Computed values

[r²SCAN+rVV10 on r²SCAN geometries] Al (space group Fm-3m), cleavage through a sheet of Ga on Al sites in the (111) plane, 3.63 Ga per nm² or 1 per 4 primitive cells of the plane, neutral cell, cut between atomic planes 2.30 Å apart (remark: the same calculation in r2SCAN missed its lab check): change in relaxed cleavage energy per gallium atom (energy of segregation from the crystal to the cleaved surface, negative means embrittlement) = -0.24 eV, relative change in relaxed cleavage energy compared with the pristine crystal = -6.4 %
[RPBE on rescaled r²SCAN geometries] Cu (space group Fm-3m, #225), cleavage fracture on a (111) plane decorated with Ga_Cu substitutional defects, Ga coverage 4.52 atoms nm⁻² or 1 per 4 primitive 1×1 cells, no net cell charge, cleavage through a 2.06 Å interlayer gap (remark: the same calculation in r2SCAN missed its lab check): change in relaxed cleavage energy per gallium atom (energy of segregation from the crystal to the cleaved surface, negative means embrittlement) = -0.42 eV, relative change in relaxed cleavage energy compared with the pristine crystal = -13.0 %